Computed values

monoclinic Ti2Pt6Cu3Ag [Cm, no. 8] was studied in PET-OMAD-S (machine-learned potential), where its bulk modulus K equals 205 GPa.

Within DFT (r2SCAN), a (001)-oriented surface of monoclinic MgRuO4 [P2/c, no. 13] (film 5.0 angstroms in thickness) is found to have a surface energy γ of 1.0 J/m2.